DFT results

r2SCAN gives Li2CaGeO4 in I-42m a no of 1.764 and a refractive index for light polarized along the c axis of 1.775.